DFT results

DFT-PBEsol gives S at the fcc Ir Σ9 (114)[1-10] symmetric tilt GB (one solute atom per 1.25 nm²) (remark: the same calculation in r2SCAN missed its lab check) a solute segregation energy to the lowest-energy site from a substitutional site in bulk Ir (negative if bound) of -1.69 eV.